First-principles data

| Formula | Space group | System | Method | Remark | Result |
|---|---|---|---|---|---|
| cubic TlLa₃N | Pm3̄m | - | PBE | - | total magnetic moment per atom 0.00 μ_B/atom |
| TiVO4 | Pca21 | - | r2SCAN+U | the magnetic order is undecided | total magnetic moment per atom 0.17 μ_B/atom |
| triclinic CrKO₂Cl₂ | P1̄ | - | r2SCAN | - | heat of formation -1.82 eV per atom |
| tetragonal VScGe | P4/nmm | - | PBEsol | the magnetic order is undecided | total magnetic moment per atom 0.10 μ_B/atom |
| Ge2ClF7 | R3m | - | HSE06 | - | computed smallest valence-to-conduction band separation at the same k-point 6.23 eV |
| monoclinic ZnBaSiO₄ | Cc | - | PBE | - | heat of formation -2.54 eV per atom |
| cubic Ti₃MnN₄ | Pm3̄m | - | r2SCAN | - | total magnetic moment per atom 0.44 μ_B/atom |
| monoclinic Li₂SiO₃ | C2/m | - | HSE06 | - | computed bandgap 8.98 eV |
| monoclinic MoY₂Li₂O₅ | C2/c | element: Mo | PBEsol+U+V (U and V by linear response) | - | largest atomic magnetic moment from PBEsol+U+V 2.18 μ_B |
| LaZnGa | P63mc | - | r2SCAN | - | total magnetic moment per atom 0.00 μ_B/atom |
| orthorhombic AgMn₂Li₄As₃ | Imm2 | transition: Curie | PBE force theorem | - | Curie-Weiss temperature Θ_CW from force-theorem exchange parameters -2462 K; magnon bandwidth from the magnetic force theorem 135 meV |
| orthorhombic NaCsF₂ | Pna2₁ | - | r2SCAN | - | volumetric mass density 3.48 g/cm3; energy above the convex hull of competing phases 100 meV per atom; cohesive energy of the solid 3.68 eV per atom |